r²SCAN predicts that Ru$_4$Pt in P-3m1 (-1% (0001) biaxial strain) has an average volume per atom of 13.8 Å3/atom.